compound, system, method, remark, vertical IP [eV], IP_ad (cation rearranges during geometry optimization) [eV], adiabatic electron affinity (EA_a) [eV], anion VDE [eV]
gaseous GaCp3, name: tris(cyclopentadienyl)gallium, ωB97M-V//ωB97X-D3(BJ), not checked against measurements, 8.12, 7.52, 0.79, 1.88